DFT results

Compound	Symmetry	Functional	Remark	Top optical phonon [cm-1]
O4 Se1 Te1	No. 9	r2SCAN meta-GGA	without LO-TO splitting	825
Ag3 Cu1 S2	No. 88	r2SCAN meta-GGA	without LO-TO splitting	376
Mg1 O6 Sn1 Y2	No. 146	r2SCAN meta-GGA	without LO-TO splitting	639
N2 Se1 Sr4	No. 63	r2SCAN meta-GGA	without LO-TO splitting	445